Computed values

When Mg₂In₂S₅ (space group P3̄m1) is calculated with r²SCAN+rVV10, the electron density of states mass is 0.23 m_e, the effective density of conduction states at 300 K is 2.7e+18 per cm³, the distance to the next conduction band is 0.68 eV, the hole mass is 2.5 m_e, the hole density of states mass is 5.6 m_e and the effective density of valence states at 300 K is 3.4e+20 per cm³. When LaCoF7 (space group P21/c) is calculated with r²SCAN+U, the electron density of states mass is 29 m_e, the effective density of conduction states at 300 K is 3.9e+21 per cm³, the distance to the next conduction band of its spin is 0.00 eV, the hole mass is 21 m_e, the hole density of states mass is 12 m_e and the effective density of valence states at 300 K is 1e+21 per cm³. When Li₃FeIrO₅ (space group P1̄) is calculated with r²SCAN+U, the electron density of states mass is 20 m_e, the effective density of conduction states at 300 K is 2.2e+21 per cm³, the distance to the next conduction band of its spin is 0.00 eV, the hole mass is 4.9 m_e, the hole density of states mass is 6.8 m_e and the effective density of valence states at 300 K is 4.5e+20 per cm³. When EuSc₃(BO₃)₄ (space group C2/c) is calculated with r²SCAN, the electron density of states mass is 13 m_e, the effective density of conduction states at 300 K is 1.2e+21 per cm³, the distance to the next conduction band of its spin is 0.00 eV, the distance to the conduction bottom of the other spin is 4.00 eV, the hole mass is 4.1 m_e and the hole density of states mass is 4.0 m_e. When Ba₂SrCaS₄ (space group P2/m) is calculated with r²SCAN+rVV10, the electron density of states mass is 0.64 m_e, the effective density of conduction states at 300 K is 1.3e+19 per cm³, the distance to the next conduction band is 0.06 eV, the hole mass is 0.99 m_e, the hole density of states mass is 1.3 m_e and the effective density of valence states at 300 K is 3.7e+19 per cm³. We ran r²SCAN+rVV10 on Ba₃V₄S₁₃ (space group C2/c) and found that its electron density of states mass is 9.2 m_e, its effective density of conduction states at 300 K is 7e+20 per cm³, its distance to the next conduction band is 0.00 eV, its hole mass is 2.9 m_e, its hole density of states mass is 2.5 m_e and its effective density of valence states at 300 K is 9.8e+19 per cm³. When Na2NiInF7 (space group Pnma) is calculated with r²SCAN+U, the electron density of states mass is 0.59 m_e, the effective density of conduction states at 300 K is 1.1e+19 per cm³, the distance to the next conduction band of its spin is 0.85 eV, the hole mass is 7.3 m_e, the hole density of states mass is 8.7 m_e and the effective density of valence states at 300 K is 6.5e+20 per cm³. We ran r²SCAN on K₃ScF₆ (space group P2₁/c) and found that its electron density of states mass is 0.60 m_e, its effective density of conduction states at 300 K is 1.2e+19 per cm³, its distance to the next conduction band is 0.17 eV, its hole mass is 27 m_e, its hole density of states mass is 26 m_e and its effective density of valence states at 300 K is 3.3e+21 per cm³. We ran r²SCAN on strontium niobium gallium silicate (space group P321) and found that its electron density of states mass is 2.3 m_e, its effective density of conduction states at 300 K is 9e+19 per cm³, its distance to the next conduction band is 0.40 eV, its hole mass is 5.8 m_e, its hole density of states mass is 12 m_e and its effective density of valence states at 300 K is 1.1e+21 per cm³. We ran r²SCAN on LiLa₂PuS₅ (space group Cmc2₁) and found that its electron density of states mass is 0.65 m_e, its effective density of conduction states at 300 K is 1.3e+19 per cm³, its distance to the next conduction band of its spin is 0.43 eV, its hole density of states mass is 26 m_e, its effective density of valence states at 300 K is 3.4e+21 per cm³ and its distance to the next valence band of its spin is 0.00 eV. When RbAsH₂ (space group Pmmn) is calculated with r²SCAN, the electron density of states mass is 0.37 m_e, the effective density of conduction states at 300 K is 5.6e+18 per cm³, the distance to the next conduction band is 0.59 eV, the hole mass is 0.74 m_e, the hole density of states mass is 0.94 m_e and the effective density of valence states at 300 K is 2.3e+19 per cm³. We ran r²SCAN on K₆H₃ClF₂ (space group C2/m) and found that its electron density of states mass is 0.58 m_e, its effective density of conduction states at 300 K is 1.1e+19 per cm³, its distance to the next conduction band is 0.83 eV, its hole mass is 9.5 m_e, its hole density of states mass is 17 m_e and its effective density of valence states at 300 K is 1.7e+21 per cm³. We ran r²SCAN+rVV10 on C5H11NO2 (space group Pnma) and found that its electron density of states mass is 3.0 m_e, its effective density of conduction states at 300 K is 1.3e+20 per cm³, its distance to the next conduction band is 0.00 eV, its hole mass is 26 m_e, its hole density of states mass is 18 m_e and its effective density of valence states at 300 K is 2e+21 per cm³. When disilver carbonate (space group P31c) is calculated with r²SCAN, the electron density of states mass is 0.85 m_e, the effective density of conduction states at 300 K is 2e+19 per cm³, the distance to the next conduction band is 0.95 eV, the hole mass is 1.5 m_e, the hole density of states mass is 1.6 m_e and the effective density of valence states at 300 K is 5e+19 per cm³. When Pb₅SnSe₆ (space group C2/m) is calculated with r²SCAN+rVV10, the electron density of states mass is 0.32 m_e, the effective density of conduction states at 300 K is 4.5e+18 per cm³, the distance to the next conduction band is 0.86 eV, the hole mass is 0.13 m_e, the hole density of states mass is 0.16 m_e and the effective density of valence states at 300 K is 1.6e+18 per cm³. When Rb₂SrOs₂O₇ (space group I4/mmm) is calculated with r²SCAN, the electron density of states mass is 4.3 m_e, the effective density of conduction states at 300 K is 2.2e+20 per cm³, the distance to the next conduction band of its spin is 0.00 eV, the hole mass is 3.2 m_e, the hole density of states mass is 7.0 m_e and the effective density of valence states at 300 K is 4.7e+20 per cm³. We ran r²SCAN+rVV10 on RbTl₂PbBr₅ (space group Immm) and found that its electron density of states mass is 0.81 m_e, its effective density of conduction states at 300 K is 1.8e+19 per cm³, its distance to the next conduction band is 0.42 eV, its hole mass is 0.48 m_e, its hole density of states mass is 1.0 m_e and its effective density of valence states at 300 K is 2.6e+19 per cm³. When C₁₄H₂₂O₂ (space group P2₁) is calculated with r²SCAN+rVV10, the electron density of states mass is 8.8 m_e, the effective density of conduction states at 300 K is 6.6e+20 per cm³, the distance to the next conduction band is 0.11 eV, the hole density of states mass is 22 m_e, the effective density of valence states at 300 K is 2.6e+21 per cm³ and the distance to the next valence band is 0.00 eV. When Ag₂InF₅ (space group Pnma) is calculated with r²SCAN, the electron density of states mass is 0.42 m_e, the effective density of conduction states at 300 K is 6.8e+18 per cm³, the distance to the next conduction band is 1.77 eV, the hole mass is 8.4 m_e, the hole density of states mass is 15 m_e and the effective density of valence states at 300 K is 1.4e+21 per cm³. We ran r²SCAN+U+rVV10 on RbCrCl₃ (space group P1̄) and found that its electron density of states mass is 11 m_e, its effective density of conduction states at 300 K is 9e+20 per cm³, its distance to the next conduction band of its spin is 0.02 eV, its hole mass is 28 m_e, its hole density of states mass is 16 m_e and its effective density of valence states at 300 K is 1.6e+21 per cm³. When aluminium orthovanadate (space group P1̄) is calculated with r²SCAN, the electron density of states mass is 21 m_e, the effective density of conduction states at 300 K is 2.4e+21 per cm³, the distance to the next conduction band is 0.00 eV, the hole mass is 6.2 m_e, the hole density of states mass is 7.0 m_e and the effective density of valence states at 300 K is 4.6e+20 per cm³. When FrNp₂O₆ (space group P1̄) is calculated with r²SCAN, the electron density of states mass is 5.3 m_e, the effective density of conduction states at 300 K is 3e+20 per cm³, the distance to the next conduction band of its spin is 0.02 eV, the distance to the conduction bottom of the other spin is 0.05 eV, the hole mass is 23 m_e and the hole density of states mass is 12 m_e. We ran r²SCAN+U on Ca₂FeAl₂Si₄BO₁₆ (space group P1̄) and found that its electron density of states mass is 19 m_e, its effective density of conduction states at 300 K is 2.1e+21 per cm³, its distance to the next conduction band of its spin is 0.00 eV, its distance to the conduction bottom of the other spin is 3.11 eV, its hole density of states mass is 15 m_e and its effective density of valence states at 300 K is 1.4e+21 per cm³. When SrAs₂O₆ (space group P3̄1m) is calculated with r²SCAN, the electron density of states mass is 0.48 m_e, the effective density of conduction states at 300 K is 8.3e+18 per cm³, the distance to the next conduction band is 1.68 eV, the hole mass is 6.5 m_e, the hole density of states mass is 17 m_e and the effective density of valence states at 300 K is 1.8e+21 per cm³. When AgScSnSe₃ (space group Pnma) is calculated with r²SCAN+rVV10, the electron density of states mass is 2.1 m_e, the effective density of conduction states at 300 K is 7.5e+19 per cm³, the distance to the next conduction band is 0.00 eV, the hole mass is 1.1 m_e, the hole density of states mass is 2.0 m_e and the effective density of valence states at 300 K is 7.2e+19 per cm³. We ran r²SCAN on LiBaIrF₆ (space group P312) and found that its electron density of states mass is 21 m_e, its effective density of conduction states at 300 K is 2.4e+21 per cm³, its distance to the next conduction band is 0.06 eV, its hole mass is 47 m_e, its hole density of states mass is 31 m_e and its effective density of valence states at 300 K is 4.4e+21 per cm³. When anhydrous cadmium sulfate (space group Cmcm) is calculated with r²SCAN, the electron density of states mass is 0.44 m_e, the effective density of conduction states at 300 K is 7.4e+18 per cm³, the distance to the next conduction band is 2.97 eV, the hole mass is 1.9 m_e, the hole density of states mass is 1.9 m_e and the effective density of valence states at 300 K is 6.4e+19 per cm³. We ran r²SCAN+rVV10 on In2Se3 (space group P-3m1) and found that its electron density of states mass is 0.58 m_e, its effective density of conduction states at 300 K is 1.1e+19 per cm³, its distance to the next conduction band is 2.82 eV, its hole mass is 0.70 m_e, its hole density of states mass is 4.0 m_e and its effective density of valence states at 300 K is 2e+20 per cm³. We ran r²SCAN+U+rVV10 on K₂TlWBr₈ (space group P1̄) and found that its electron density of states mass is 3.3 m_e, its effective density of conduction states at 300 K is 1.5e+20 per cm³, its distance to the next conduction band of its spin is 0.56 eV, its distance to the conduction bottom of the other spin is 1.70 eV, its hole mass is 1.6 m_e and its hole density of states mass is 2.3 m_e. We ran r²SCAN on LiCuF₄ (space group C2/m) and found that its electron density of states mass is 4.3 m_e, its effective density of conduction states at 300 K is 2.2e+20 per cm³, its hole mass is 3.9 m_e, its hole density of states mass is 11 m_e, its effective density of valence states at 300 K is 8.6e+20 per cm³ and its distance to the next valence band is 0.51 eV. We ran r²SCAN on GdBiO₂S (space group P3m1) and found that its electron density of states mass is 2.0 m_e, its effective density of conduction states at 300 K is 7.1e+19 per cm³, its distance to the next conduction band of its spin is 0.10 eV, its hole mass is 0.81 m_e, its hole density of states mass is 1.1 m_e and its effective density of valence states at 300 K is 2.8e+19 per cm³. When K₃TlI₄ (space group I4/mmm) is calculated with r²SCAN+rVV10, the electron density of states mass is 0.80 m_e, the effective density of conduction states at 300 K is 1.8e+19 per cm³, the distance to the next conduction band is 0.06 eV, the hole mass is 0.57 m_e, the hole density of states mass is 1.7 m_e and the effective density of valence states at 300 K is 5.3e+19 per cm³.